Simulation summary

SrNiAuAg [R3m] | r2SCAN meta-GGA (remark: without LO-TO splitting) | maximum zone-center phonon frequency (no LO-TO splitting): 203 cm^-1